Calculations on an O atom (neighbours Zn at 1.89 Å (which has 4 O), Zn at 1.93 Å (3 O), Zn at 2.00 Å (4 O), Zn at 2.24 Å (4 O); 2.97 Å from the defect) at an O vacancy holding one H (charge +1; as H on metal; the missing O was bonded to 4 Zn; nearest metals Zn at 1.9 Å, Zn at 1.9 Å, Zn at 2.4 Å, Zn at 3.1 Å and Zn at 3.2 Å) in a-In-Zn-O (cation ratio In:Zn = 1:2) with r²SCAN ΔSCF (remark: not checked against measurements; a learned potential made the glass; without the cell's charged background, about 0.2 eV higher per unit of positive charge) yield an O 1s core-level binding energy shift relative to the O average in the defect-free film of 0.04 eV. Calculations on an O atom (bonded to 3 Al at 1.84 to 2.27 Å and 1 Pt at 2.12 Å; 2.5 Å into the amorphous Al2O3 from the electrode's outer plane) in a stack of Pt/a-Al2O3/Pt junction with (111)-oriented electrodes with PBEsol ΔSCF on r²SCAN geometries (remark: atoms' shifts narrowly missed their lab check; one small model of the interface; the shift's zero is unsure by a few tenths of an eV) yield an O 1s binding energy shift relative to the average in amorphous Al2O3 at 3 to 5.5 Å from the metal of -0.93 eV, an O 1s ΔBE (initial state only, vs. the a-Al2O3 average taken 3–5.5 Å from the metal) of 0.51 eV and a final-state part of the O 1s CLS (vs. a-Al2O3 mean, 3–5.5 Å from the metal) of -1.44 eV. With r²SCAN ΔSCF, we obtain for an O atom (neighbours Ga at 1.95 Å (which has 5 O), In at 2.13 Å (6 O), In at 2.16 Å (6 O), In at 2.22 Å (6 O)) in a-In-Ga-O (cation ratio In:Ga = 2:1) (melt-quench model no. 7, without defects) (remark: not checked against measurements; a learned potential made the glass) an O 1s core-level binding energy shift relative to the O average in the defect-free film of 0.19 eV. Calculations on the complex formed by Cu at an interstitial site and Lu incorporated on the Hf sublattice (Cu_i–Lu_Hf) in monoclinic HfO2 in #14 (charge -2, atom: O with 1 Cu at 2.07 Å, 2 Hf at 2.08 to 2.10 Å, 1 Lu at 2.20 Å and 1 O at 2.52 Å, 2.1 Å from the defect) with r²SCAN ΔSCF (remark: such values missed their lab check) yield an O 1s BE shift referenced to the same crystallographic site in the pristine host of -0.91 eV, a ΔEB(O 1s) relative to the perfect-crystal O site average of -1.16 eV, an O 1s BE shift due to initial-state effects, relative to the same lattice site in the pristine bulk of -0.50 eV and a final-state contribution to the O 1s core-level shift relative to the same site in the perfect crystal of -0.41 eV. Calculations on an O atom (bonded to 2 Si at 1.60 to 1.63 Å with an angle of 143°; 2.6 Å from the defect's centre; 1.3 Å into the Si0.5Ge0.5 from the interface) at interstitial H (charge +1; 1.8 Å into the Si0.5Ge0.5 from the interface) in a stack of SiO2 on Si0.5Ge0.5(001) strained to Si with PBEsol ΔSCF on HSE06 geometries (remark: atoms' shifts narrowly missed their lab check; one small model of the interface; the alloy is an ordered stand-in; includes a wider rearrangement of the stack; a final state kept from drawing electrons into an empty level) yield a ΔEB(O 1s) relative to the same atom in the defect-free system of 0.71 eV, an initial-state term of ΔEB(O 1s) relative to the same atom in the defect-free model of 0.65 eV and an O 1s chemical shift due to final-state effects, relative to the same atom in the defect-free system of 0.06 eV. With PBEsol ΔSCF on HSE06 geometries, we obtain for an O atom (bonded to 1 Si at 1.63 Å and 2 In at 2.10 to 2.47 Å; 2.9 Å from the defect's centre; 1.5 Å into the amorphous InGaZnO4 from the interface) at an O vacancy with added N (charge 0; spin moment 1 μB; 1.3 Å into the amorphous InGaZnO4 from the interface) in a stack of all-amorphous SiO2-on-InGaZnO4 stack (remark: atoms' shifts narrowly missed their lab check; one small model of the interface; the mean of any spin-split line) an O 1s core-electron binding energy shift (ΔCEBE), zeroed at the interior average of the amorphous InGaZnO4 film without the defect of -0.49 eV. With LAK ΔSCF on r²SCAN geometries, we obtain for an O atom (bonded to 2 W at 2.19 to 2.20 Å and 2 Hf at 2.23 to 2.25 Å; 2.6 Å from the defect's centre; 1.6 Å into the orthorhombic Hf0.5Zr0.5O2 from the electrode's outer plane that the polarization points away from) at an O vacancy (1.4 Å outside the electrode's outer plane that the polarization points away from) in a stack of orthorhombic Hf0.5Zr0.5O2 capacitor with W(001) electrodes and 6.0 excess oxygen atoms per nm² (remark: atoms' shifts narrowly missed their lab check; one small model of the interface; the stack has a lower, rebuilt form; atoms move off their sites; the defect has rebonded away from its first site) a ΔEB(O 1s) relative to the same atom in the defect-free system of 0.69 eV. With HSE06 ΔSCF, we obtain for an O atom (bonded to 2 Si at 1.60 to 1.61 Å with an angle of 148°; 4.8 Å from the defect's centre; 2.5 Å into the amorphous SiO2 from the interface) at an O vacancy (charge 0; 5.4 Å into the amorphous SiO2 from the interface) in a stack of SiO2/4H-SiC(1-100) (remark: atoms' shifts narrowly missed their lab check; one small model of the interface) an O 1s core-electron binding energy shift (ΔCEBE), zeroed at the interior average of the amorphous SiO2 film without the defect of -0.38 eV. Calculations on an O atom (bonded to C, and to Ru of the surface; accepting an H bond from O) of intact adsorbed 2,2,6,6-tetramethyl-3,5-heptanedione (enol) on clean Ru(0001) surface (at a coverage of 0.63/nm²) with PBEsol ΔSCF on r²SCAN+rVV10 geometries (remark: not checked against measurements) yield a core-level O 1s binding-energy shift (relative to O bonded to C in gaseous Hthd, after adding the adsorbate-free surface's work function) of -1.17 eV. With HSE06 ΔSCF on r²SCAN+rVV10 geometries, we obtain for an O atom (in C2H3O2; bonded to C, and to In of the surface) of reacted acetic acid (split into C2H3O2 (on In) and H (on O)) on bixbyite-phase In2O3(111) after hydroxylation, with 3.4 OH/nm² in bridging positions (at a coverage of 0.56/nm²) (remark: not checked against measurements; other products may be lower) a ΔBE(O 1s) vs. O bonded to C in AcOH(g) of -2.08 eV. With PBEsol ΔSCF on r²SCAN geometries, we obtain for the complex formed by Zr incorporated on the Ga sublattice and Ca incorporated on the Ga sublattice (Zr_Ga–Ca_Ga) in β-Ga2O3 (charge 0, on the Ga site with 6 O at 1.94 to 2.07 Å, atom: O with 2 Ga at 1.85 to 2.01 Å, 1 Zr at 2.11 Å and 1 Ca at 2.35 Å, 2.1 Å from the defect) (remark: such values missed their lab check) an O 1s BE shift referenced to the same crystallographic site in the pristine host of -0.15 eV and a ΔEB(O 1s) relative to the perfect-crystal O site average of -0.04 eV. Calculations on an O atom (in C5H7O2; bonded to C, and to La of the surface) of reacted acetylacetone (enol) (split into C5H7O2 (on La) and H (on O)) on hydroxyl-terminated hexagonal La2O3(0001) with a surface OH density of 10.0 nm⁻² (at a coverage of 0.83/nm²) with HSE06 ΔSCF on r²SCAN+rVV10 geometries (remark: not checked against measurements; one of several forms of this termination; the surface is metastable, as it has a lower form; other products may be lower; a little less sure, as it converged slowly) yield an O 1s binding energy shift relative to O bonded to C in gas-phase acetylacetone of -2.14 eV. With r²SCAN ΔSCF, we obtain for an O atom (neighbours Zn at 1.92 Å (which has 3 O), Zn at 2.01 Å (4 O), Zn at 2.05 Å (4 O), Zn at 2.07 Å (6 O); 2.24 Å from the defect) at an O vacancy with one H 3.2 Å away (charge -1; as H on metal; the missing O was bonded to 4 Zn; the metals nearest to the vacant site are Zn at 1.5 Å, Zn at 1.6 Å, Zn at 2.0 Å, Zn at 2.7 Å and Zn at 3.2 Å) in a-In-Zn-O (cation ratio In:Zn = 1:3) (remark: not checked against measurements; a learned potential made the glass; it may ionize in a larger cell; metals trap two of the electrons, and in HSE06 such forms are almost never as stable as charge +1; without the cell's charged background, about 0.2 eV higher per unit of positive charge) an O 1s core-level binding energy shift relative to the O average in the defect-free film of -0.62 eV. With r²SCAN ΔSCF, we obtain for an O atom (of a hydroxyl; neighbours Zn at 2.01 Å (which has 4 O), Zn at 2.04 Å (4 O), Zn at 2.24 Å (5 O); H at 0.987 Å; 0.99 Å from the defect) at interstitial H (charge -1; as a hydroxyl; nearest metals Zn at 2.3 Å, Zn at 2.3 Å, Ga at 2.4 Å, Zn at 2.4 Å and Zn at 2.6 Å) in a-Ga-Zn-O (cation ratio Ga:Zn = 1:5) (remark: a learned potential made the glass; it may ionize in a larger cell; metals trap two of the electrons, and in HSE06 such forms are almost never as stable as charge +1; without the cell's charged background, about 0.2 eV higher per unit of positive charge) an O 1s core-level binding energy shift relative to the O average in the defect-free film of 0.95 eV. With HSE06 ΔSCF on r²SCAN geometries, we obtain for the complex formed by La incorporated on the Al sublattice and F incorporated on the O sublattice (La_Al–F_O) in alpha-Al2O3 in #167 (charge +1, atom: O with 3 Al at 1.84 to 1.92 Å and 1 La at 2.47 Å, 2.5 Å from the defect) (remark: such values missed their lab check) a binding-energy shift of the O 1s photoemission peak from its position in the defect-free material of -0.03 eV. Calculations on an O atom (neighbours Ga at 1.94 Å (which has 5 O), In at 2.13 Å (5 O), Ga at 2.15 Å (5 O), In at 2.18 Å (6 O); 2.41 Å from the defect) at an O vacancy holding one H (charge +1; as H on metal; the missing O was bonded to 1 In, 2 Ga and 1 Zn; nearest metals Ga at 1.8 Å, Zn at 2.1 Å, Ga at 2.3 Å, In at 2.4 Å and Ga at 3.5 Å) in amorphous In-Ga-Zn oxide (In:Ga:Zn = 1:4:1) with LAK ΔSCF on r²SCAN geometries (remark: not checked against measurements; a learned potential made the glass; without the cell's charged background, about 0.2 eV higher per unit of positive charge) yield an O 1s core-level binding energy shift relative to the O average in the defect-free film of 0.31 eV. With r²SCAN ΔSCF on HSE06 geometries, we obtain for an O atom (bonded to 1 Ga at 1.84 Å and 2 Hf at 2.07 to 2.25 Å; 2.6 Å from the defect's centre; 0.7 Å into the amorphous HfO2 from the interface) at an O vacancy (charge +2; 0.5 Å into the amorphous In3GaZn2O8 from the interface) in a stack of all-amorphous HfO2-on-In3GaZn2O8 stack (remark: atoms' shifts narrowly missed their lab check; one small model of the interface; includes a wider rearrangement of the stack) an O 1s core-electron binding energy shift (ΔCEBE), zeroed at the interior average of the amorphous HfO2 film without the defect of 0.82 eV. Calculations on an O atom (bonded to 1 H at 0.97 Å and 2 Hf at 2.00 to 2.30 Å; bonded to the added H; 0.2 Å into the monoclinic HfO2 from the interface) at interstitial H (charge +1; 0.5 Å into the amorphous SiO2 from the interface) in a stack of monoclinic-phase (001) HfO2 on top of a-SiO2 with PBEsol ΔSCF on HSE06 geometries (remark: atoms' shifts narrowly missed their lab check; one small model of the interface) yield a ΔEB(O 1s) relative to the same atom in the defect-free system of 2.68 eV, an initial-state term of ΔEB(O 1s) relative to the same atom in the defect-free model of 1.85 eV and an O 1s chemical shift due to final-state effects, relative to the same atom in the defect-free system of 0.83 eV. With HSE06 ΔSCF, we obtain for an O atom (bonded to 3 Hf at 2.01 to 2.07 Å; 2.4 Å from the defect's centre; 1.2 Å into the amorphous HfO2 from the SiO2/HfO2 interface nearest the channel's lower face) at interstitial H (charge -1; 0.3 Å into the amorphous HfO2 from the SiO2/HfO2 interface nearest the channel's lower face) in a stack of Si(110)/SiO2/HfO2 stack (remark: atoms' shifts narrowly missed their lab check; one small model of the interface; includes this model's interface dipole) an O 1s core-level shift relative to the mean binding energy inside the defect-free amorphous SiO2 on the channel's upper face of -1.95 eV. Calculations on an added O atom (bonded to 4 Ta at 2.02 to 2.12 Å; 3.4 Å into the electrode from the electrode's outer plane) at interstitial O (3.4 Å into the electrode from the electrode's outer plane) in a stack of monoclinic HfO2(001) between TaN(001) electrodes with LAK ΔSCF on r²SCAN geometries (remark: atoms' shifts narrowly missed their lab check; one small model of the interface; the stack has a lower, rebuilt form; includes a wider rearrangement of the stack; the shift's zero is unsure by a few tenths of an eV; includes this model's interface dipole) yield an O 1s CLS vs. the average BE 3–5.5 Å from the metal in defect-free m-HfO2(001) of -0.47 eV. With PBEsol ΔSCF on HSE06 geometries, we obtain for an O atom (bonded to 2 Si at 1.65 to 1.67 Å with an angle of 143°; 2.4 Å from the defect's centre; 0.4 Å into the Si from the interface) at interstitial H (charge 0; spin moment 1 μB; at the interface) in a stack of Si4O5N2 on Si(001) (remark: atoms' shifts narrowly missed their lab check; one small model of the interface; the mean of any spin-split line; atoms move off their sites) a ΔEB(O 1s) relative to the same atom in the defect-free system of 0.24 eV. Calculations on an O atom (neighbours Ga at 1.85 Å (which has 4 O), Ga at 1.86 Å (5 O), Zn at 2.00 Å (4 O); 1.65 Å from the defect) at an O vacancy (charge +2; the missing O was bonded to 2 Ga and 1 Zn; nearest metals Zn at 1.8 Å, Ga at 2.0 Å, Ga at 2.4 Å, Ga at 3.0 Å and Zn at 3.2 Å) in a-Ga-Zn-O (cation ratio Ga:Zn = 1:1) with LAK ΔSCF on r²SCAN geometries (remark: not checked against measurements; a learned potential made the glass; without the cell's charged background, about 0.2 eV higher per unit of positive charge) yield an O 1s core-level binding energy shift relative to the O average in the defect-free film of 0.33 eV. Calculations on an O atom (bonded to 3 Hf at 2.08 to 2.12 Å; 3.1 Å from the defect's centre; 2.4 Å into the amorphous HfO2 from the interface) at a Si dangling bond (backed by three Si) with added F (charge 0; 0.1 Å into the amorphous HfO2 from the interface) in a stack of HfO2 layer on the (001) surface of silicon with HSE06 ΔSCF (remark: atoms' shifts narrowly missed their lab check; one small model of the interface) yield an O 1s core-electron binding energy shift (ΔCEBE), zeroed at the interior average of the amorphous HfO2 film without the defect of -0.11 eV. With PBEsol ΔSCF on HSE06 geometries, we obtain for an O atom (bonded to 3 Al at 1.84 to 1.89 Å; 2.5 Å from the defect's centre; 3.4 Å into the amorphous Al2O3 from the interface) at an O vacancy (charge 0; 1.0 Å into the amorphous Al2O3 from the interface) in a stack of Al2O3/As-terminated In0.5Ga0.5As(001) (remark: atoms' shifts narrowly missed their lab check; one small model of the interface; the alloy is an ordered stand-in; includes a wider rearrangement of the stack) an O 1s core-electron binding energy shift (ΔCEBE), zeroed at the interior average of the amorphous Al2O3 film without the defect of 0.26 eV, an O 1s ΔBE (initial-state part, ref. mean BE inside a-Al2O3 without the defect) of 0.61 eV and a screening contribution to the O 1s binding-energy shift with respect to the average inside the a-Al2O3 without the defect of -0.35 eV.